| crystal | space group | case | method | remark | result |
|---|---|---|---|---|---|
| c-indium sesquioxide | - | vacancy–vacancy complex (VIn–VO), charge -1, on the In site with 6 O at 2.13 to 2.23 Å, atom: In with 6 O at 2.07 to 2.28 Å, 3.3 Å from the defect | DFT (r2SCAN) | - | In Bader charge q (ground state) 1.94 e; Bader charge difference Δq of In (defective minus pristine crystal) 0.00 e |
| indium gallium zinc oxide | P2/m | Zn interstitial (Zn$_{i}$), Ga and Zn ordered in rows, charge +2, on the In site with 6 O at 2.17 to 2.23 Å | DFT (r2SCAN) | metastable, as the same atoms form a lower defect | Bader charge of one In atom 1.2 Å from the defect center 1.78 e; Bader charge of one Zn atom 1.3 Å from the defect center 1.19 e; average partial charge from Bader analysis of 2 oxygen atoms 2.1 Å away from the defect center -1.27 e; Bader charge of one O atom 2.3 Å from the defect center -1.28 e; average partial charge from Bader analysis of 2 oxygen atoms 2.4 Å away from the defect center -1.25 e; Bader charge of one O atom 2.5 Å from the defect center -1.27 e |